{"compound": "CdCu2GeSe2S2", "space_group": "P1", "method": "GW (G₀W₀@r2SCAN)", "theoretical energy band gap [eV]": 0.8}
{"compound": "ScMgNS", "space_group": "P4/mmm", "method": "DFT-HSE06", "theoretical energy band gap [eV]": 1.6}